First-principles data

Crystal  Symmetry  Method  Remark  Formation enthalpy [eV/atom]
Ti10AlGa  C2/m  DFT-PBEsol  -  -0.19
La3LuO6  P3m1  DFT-r2SCAN  -  -3.67
Al4PAsSb2  I-42m  MS2  doubtful: it includes the strain energy of another functional's geometry  -0.39
CuAuC8N6  Cm  r²SCAN+D4  doubtful: it includes the strain energy of another functional's geometry  0.46
Ta3Cr  Immm  DFT-HSE06  -  0.23
La2ZnGa3Al4  P-4m2  DFT-r2SCAN  -  -0.51
KGeP  P3m1  DFT-r2SCAN  -  -0.36
Ca2La2Ir  P4/mmm  r²SCAN+rVV10  -  -0.36
Li3Ga  Fm-3m  MACE-MPA-0 (machine-learned potential)  -  -0.22
Zr2SnSe5Te  Cm  r²SCAN+rVV10+SOC  -  -1.09
AuGaTe2  P1  r²SCAN+D3(BJ)  -  -0.20
WVS2Se2  P-6m2  rVV10  -  -0.76
GeAs4STe6  P-3m1  DFT-HSE06  doubtful: it includes the strain energy of another functional's geometry  0.02
Sn2Ge2SSe3  R3m  revTPSS  doubtful: it relaxed to a cell whose proportions differ from the given one's by over 8%  -0.36
Sc2B3N5  Imm2  MACE-MPA-0 (machine-learned potential)  -  -1.11
WMo5Al2  P-4m2  SevenNet-0 (machine-learned potential)  -  -0.25
MoNi  Pmma  DFT-r2SCAN  -  0.02
LiZn2AlSe4  I-4  r²SCAN+D3(BJ)  -  -1.03
La2Ti2GeO9  C2/m  DFT-HSE06  -  -3.11
TiMoTaSe6  P3m1  DFT-HSE06  doubtful: it includes the strain energy of another functional's geometry  -0.85
Ru4RhPt  P-6m2  DFT-HSE06  doubtful: it includes the strain energy of another functional's geometry  0.03
YZn3Ni2  Cmmm  DFT-r2SCAN  -  -0.37
Cd2Pb2P3Sb  C2  DFT-r2SCAN  -  0.02
CsZnInBr6  P312  DFT (LDA)  doubtful: it includes the strain energy of another functional's geometry  -1.30